r2SCAN+rVV10 run on isolated slab with 8 metal-atom layers built from bulk P21/c HfO2 in the (-101) orientation, 3 O adsorbed as peroxide per 35 Å² cell on each surface (remark: not checked against measurements) finished: mean cation Bader charge in cation layer 1 (counted from the surface, mean of both faces) = 2.62 e, mean cation Bader charge in cation layer 2 (counted from the surface, mean of both faces) = 2.65 e, mean cation Bader charge in cation layer 3 (counted from the surface, mean of both faces) = 2.65 e, mean cation Bader charge in cation layer 4 (counted from the surface, mean of both faces) = 2.65 e
r2SCAN+rVV10 run on a free-standing (110) film of 16 cation layers cut from polar orthorhombic (Pca21) ZrO2, polar axis c, bare (remark: not checked against measurements) finished: mean cation Bader charge in cation layer 1 (counted from the surface, mean of both faces) = 2.59 e, mean cation Bader charge in cation layer 2 (counted from the surface, mean of both faces) = 2.67 e, mean cation Bader charge in cation layer 3 (counted from the surface, mean of both faces) = 2.68 e, mean cation Bader charge in cation layer 4 (counted from the surface, mean of both faces) = 2.68 e, mean cation Bader charge in cation layer 5 (counted from the surface, mean of both faces) = 2.68 e, mean cation Bader charge in cation layer 6 (counted from the surface, mean of both faces) = 2.68 e